1. gaseous CuH(acac), name: (acetylacetonato)hydridocopper: G0W0@ωB97X-D3(BJ)//ωB97X-D3(BJ) (remark: not checked against measurements) binding energy of occupied level 31 (counted from the highest, with levels of like energy grouped) 19.6 eV, binding energy of occupied level 32 (counted from the highest, with levels of like energy grouped) 22.8 eV, binding energy of occupied level 33 (counted from the highest, with levels of like energy grouped) 24.2 eV, binding energy of occupied level 34 (counted from the highest, with levels of like energy grouped) 24.9 eV, binding energy of occupied level 35 (counted from the highest, with levels of like energy grouped) 31.8 eV
2. gaseous Cu(acac)2, name: bis(acetylacetonato)copper: G0W0@ωB97X-D3(BJ)//ωB97X-D3(BJ) (remark: not checked against measurements) binding energy of occupied level 31 (counted from the highest, with levels of like energy grouped) 14.2 eV, binding energy of occupied level 32 (counted from the highest, with levels of like energy grouped) 14.3 eV, binding energy of occupied level 33 (counted from the highest, with levels of like energy grouped) 14.3 eV, binding energy of occupied level 34 (counted from the highest, with levels of like energy grouped) 14.3 eV, binding energy of occupied level 35 (counted from the highest, with levels of like energy grouped) 14.7 eV, binding energy of occupied level 36 (counted from the highest, with levels of like energy grouped) 14.8 eV